Computed values

HSE06 predicts that cubic AgNi2Sb (Fm-3m) has an incompressibility of 146 GPa.
PET-OMat-S (machine-learned potential) predicts that tetragonal Ni2PdHfGe2 (P4mm) has an incompressibility of 152 GPa.
PBEsol gives tetragonal Al3Ga4Ba (P4/mmm) an incompressibility of 58 GPa.
PBEsol predicts that orthorhombic Sn2In2Mg4CaSr (Amm2) has an incompressibility of 42 GPa.
PBEsol predicts that tetragonal La2ZnN2 (I4/mmm) has an incompressibility of 108 GPa.
PBEsol predicts that monoclinic AlYLi2SeS3 (Pm) has an incompressibility of 54 GPa.
PBEsol gives orthorhombic Al4SrBa (Imm2) an incompressibility of 44 GPa.
SevenNet-l3i5+D3(BJ) (machine-learned potential) predicts that LiTiNO (Pmmn) has an incompressibility of 150 GPa.
PBEsol gives TiTa2Si6 (C222) an incompressibility of 183 GPa.
PBEsol predicts that hexagonal SnAu2Ba2As (P-6m2) has an incompressibility of 53 GPa.
HSE03 predicts that cubic SnMgPd (F-43m) has an incompressibility of 83 GPa.
SevenNet-0+D3(BJ) (machine-learned potential) predicts that rhombohedral Bi2BaO4 (R-3m) has an incompressibility of 47 GPa.
PBEsol gives Ti2TaMo2 (R-3m) an incompressibility of 189 GPa.
PET-OMAD-S (machine-learned potential) gives cubic Na3SbS4 (P-43m) an incompressibility of 23 GPa.
PBEsol gives tetragonal In3MgBa (I4mm) an incompressibility of 38 GPa.
MACE-MPA-0 (machine-learned potential) gives K2PbSnCl6 (R3) an incompressibility of 16 GPa.